Calculated properties

Q: What does DFT (r2SCAN) give for a (110)-oriented IrHgIn3 surface (space group Pm-3m, #221)?
A: The work function is 4.0 eV.

Q: What does DFT (r2SCAN) give for Lu2ZrO5 (space group Cmcm, #63)?
A: The lattice thermal conductivity along a at 300 K by the Boltzmann equation in r2SCAN is 12.78 W/(m K), the lattice thermal conductivity along b at 300 K by the Boltzmann equation in r2SCAN is 8.69 W/(m K), the lattice thermal conductivity along c at 300 K by the Boltzmann equation in r2SCAN is 13.90 W/(m K), the free path beyond which half of the heat is carried at 300 K by the Boltzmann equation in r2SCAN is 84.8 nm, the mean lattice thermal conductivity with one isotope of each element at 300 K by the Boltzmann equation in r2SCAN is 11.82 W/(m K) and the share of the heat-carrying phonons' scattering that is by four-phonon collisions at 300 K by the Boltzmann equation in r2SCAN is 5.6 %.

Task: estimate the DFT (r2SCAN) result for Ti6GeC4As (space group P-6m2, #187).
Answer: product of λ and the phonons' mean square energy in r2SCAN, with any correction for spin-orbit coupling 480 meV² and logarithmic mean energy of the phonons that couple 28.9 meV

Task: estimate the DFT (r2SCAN) result for Cu2CdSnTe4 (space group I-42m).
Answer: formation energy -0.3 eV/atom

Q: What does Boltzmann equation in r2SCAN+U give for Mn2GeO4 (space group Fd-3m, #227) (remark: without scattering by spins)?
A: The ratio of the best direction's lattice thermal conductivity to the worst's at 300 K by the Boltzmann equation in r2SCAN+U is 1.00, the lattice thermal conductivity in its worst direction at 300 K by the Boltzmann equation in r2SCAN+U is 10.80 W/(m K) and the mean lattice thermal conductivity in r2SCAN+U at 300 K is 10.8 W/(m K).

Task: estimate the DFT (r2SCAN) result for CuAl5S8 thiospinel.
Answer: shear modulus 51 GPa and Young's modulus 130 GPa

Task: estimate the DFT (r2SCAN) result for a (111)-oriented Be2C surface (space group Fm-3m, #225).
Answer: ionization potential 3.5 eV

Task: estimate the DFT (r2SCAN) result for the (112) surface of Sc2Cd3In3 (space group Pmmm).
Answer: surface energy 0.9 J/m2

Q: What does Boltzmann equation in PET-MAD, on a structure that the potential relaxed and DFT didn't give for CuTaO3 (space group C2/m, #12) (temperature: 300)?
A: The share of the lattice thermal conductivity that is tunnelling between modes at 300 K by the Boltzmann equation in a learned potential is 11.00 %, the share of the heat-carrying phonons' scattering that is by four-phonon collisions at 300 K by the Boltzmann equation in a learned potential is 13.0 %, the free path beyond which half of the heat is carried at 300 K by the Boltzmann equation in a learned potential is 33.0 nm, the lattice thermal conductivity along a at 300 K by the Boltzmann equation in a learned potential is 2.81 W/(m K), the lattice thermal conductivity along b at 300 K by the Boltzmann equation in a learned potential is 2.46 W/(m K) and the lattice thermal conductivity along c at 300 K by the Boltzmann equation in a learned potential is 3.20 W/(m K).

Q: What does DFT (r2SCAN) give for InZr3N2 (space group P63/mmc, #194)?
A: The density is 7.39 g/cm³, the energy above competing phases is 26 meV/atom, the cohesive energy is 6.28 eV/atom and the states at Fermi level is 0.48 per eV per atom.

Q: What does DFT (r2SCAN) give for Sm2Pd4Ga3 (space group Cmce, #64)?
A: The volume is 18 Å³/atom.

Task: estimate the hybrid DFT (HSE06) result for Cs4In2S5 (space group P-1, #2).
Answer: computed least direct gap 3.28 eV

Task: estimate the DFT (r2SCAN) result for Ca2NdTaO6 (space group P21, #4).
Answer: shear modulus 68 GPa and Young's modulus 176 GPa

Q: What does DFT (r2SCAN) give for CaAg2O4 (space group I41/a, #88)?
A: The shear modulus is 49 GPa and the Young's modulus is 129 GPa.

Task: estimate the revTPSS result for Ca2Ag5 (space group Ibam, #72).
Answer: density 6.96 g/cm³ and states at Fermi level 0.40 per eV per atom

Task: estimate the r2SCAN+rVV10 result for the (141) surface of Na2MgTe2 (space group Ibam).
Answer: surface energy 0.4 J/m2

Task: estimate the r2SCAN+rVV10, calibrated result for Ca2Sc2Sn2O (space group I4/mmm).
Answer: isomer shift of ¹¹⁹Sn 1.79 mm/s

Q: What does DFT (PBEsol) give for WGeAs (space group C2/m)?
A: The highest zone-centre line's slope with pressure is 3.33 cm⁻¹ per GPa, the highest zone-centre line's Grüneisen parameter is 1.83, the highest Raman-active line's slope with pressure is 3.33 cm⁻¹ per GPa, the least Grüneisen parameter of a zone-centre line above 50 cm⁻¹ is 0.54, the bulk modulus under hydrostatic pressure is 164 GPa and the highest vibration at Γ, without the longitudinal shift is 299 cm⁻¹.

Q: What does DFT (r2SCAN) give for Fe2CoAl (space group P4/nmm, #129)?
A: The largest atomic moment is 2.79 μB, the magnetisation is 1.55 T, the size of the spin polarisation at Fermi level is 20 % and the lead of parallel spins over the best other order is 112 meV per magnetic atom.

Q: What does Boltzmann equation in r2SCAN+rVV10, with Cd's mass set to 200.6 give for CsLiCdTe2 (space group I-4m2, #119) (temperature: 300, mass of: Cd, mass: 200.6)?
A: The mean lattice thermal conductivity at 300 K by the Boltzmann equation in r2SCAN, with one element's mass changed is 1.18 W/(m K), the lattice thermal conductivity in its best direction at 300 K by the Boltzmann equation in r2SCAN, with one element's mass changed is 1.38 W/(m K), the lattice thermal conductivity in its worst direction at 300 K by the Boltzmann equation in r2SCAN, with one element's mass changed is 0.77 W/(m K), the ratio of the best direction's lattice thermal conductivity to the worst's at 300 K by the Boltzmann equation in r2SCAN, with one element's mass changed is 1.79, the mean lattice thermal conductivity with one isotope of each element at 300 K by the Boltzmann equation in r2SCAN, with one element's mass changed is 1.19 W/(m K) and the mean width of the phonons, as a share of their frequency, at 300 K by the Boltzmann equation in r2SCAN, with one element's mass changed is 2.80 %.

Task: estimate the Boltzmann equation in r2SCAN result for LiSi2N3 (space group Cmc21, #36).
Answer: share of the lattice thermal conductivity that is tunnelling between modes at 300 K by the Boltzmann equation in r2SCAN 1.00 %, ratio of the best direction's lattice thermal conductivity to the worst's at 300 K by the Boltzmann equation in r2SCAN 1.39, lattice thermal conductivity in r2SCAN at 300 K in the worst direction 50.34 W/(m K), mean width of the phonons, as a share of their frequency, at 300 K by the Boltzmann equation in r2SCAN 0.40 % and mean lattice thermal conductivity at 300 K by the Boltzmann equation in r2SCAN 62.35 W/(m K)

Task: estimate the DFT (r2SCAN) result for In2Ga3As3S3 (space group P31m, #157) (temperature: 300).
Answer: lattice thermal conductivity in its best direction at 300 K by the Boltzmann equation in r2SCAN 9.68 W/(m K), mean lattice thermal conductivity with one isotope of each element at 300 K by the Boltzmann equation in r2SCAN 9.46 W/(m K), share of the heat-carrying phonons' scattering that is by four-phonon collisions at 300 K by the Boltzmann equation in r2SCAN 7.4 %, free path beyond which half of the heat is carried at 300 K by the Boltzmann equation in r2SCAN 197.0 nm, lattice thermal conductivity along a at 300 K by the Boltzmann equation in r2SCAN 9.28 W/(m K) and lattice thermal conductivity along b at 300 K by the Boltzmann equation in r2SCAN 9.28 W/(m K)

Task: estimate the r2SCAN+rVV10 result for Co2Ge (space group Pnma, #62).
Answer: magnetic moment 0.6 μB/atom

Task: estimate the hybrid DFT (HSE06) result for Sr2La2O5 (space group Cmce).
Answer: computed least direct gap 4.95 eV

Task: estimate the r2SCAN+U result for MgCoGe2O6 (space group C2/c, #15).
Answer: shear modulus 66 GPa and Young's modulus 170 GPa

Task: estimate the a fit to the RPA's screening (on r2SCAN's bands) result for Li2GeS3 (space group Cc, #9).
Answer: inverse range of the screening 1.21 Å⁻¹

Task: estimate the hybrid DFT (HSE06) result for Tl2GeSe3 (space group P-1, #2).
Answer: computed least direct gap 1.78 eV
Measurements on Tl2GeSe3 (P-1) find a band gap of 1.7 eV (triclinic).

Task: estimate the DFT (r2SCAN) result for the (10-3) surface of Dy2Hg3 (space group P21/m).
Answer: work function 3.8 eV

Task: estimate the Boltzmann equation in r2SCAN result for Ba2Sn3O8 (space group C2/m, #12).
Answer: share of the lattice thermal conductivity that is tunnelling between modes at 300 K by the Boltzmann equation in r2SCAN 3.40 %, ratio of the best direction's lattice thermal conductivity to the worst's at 300 K by the Boltzmann equation in r2SCAN 1.58, lattice thermal conductivity in r2SCAN at 300 K in the worst direction 5.12 W/(m K), mean width of the phonons, as a share of their frequency, at 300 K by the Boltzmann equation in r2SCAN 1.75 % and mean lattice thermal conductivity at 300 K by the Boltzmann equation in r2SCAN 6.56 W/(m K)

Q: What does DFT (r2SCAN) give for Mg16ZnAl12 (space group I-43m, #217)?
A: The phonon-limited resistivity at 300 K along the best direction in r2SCAN, with any correction for spin-orbit coupling is 18.55 μΩ cm.

Task: estimate the r2SCAN+rVV10 result for KPb4S5 (space group I4/m, #87).
Answer: plasma frequency along a 1.83 eV, plasma frequency along b 1.83 eV, plasma frequency along c 3.19 eV and highest plasma frequency of any direction 3.19 eV

Task: estimate the hybrid DFT (HSE06) result for RbNaTiO3 (space group C2/c, #15).
Answer: computed band gap 5.4 eV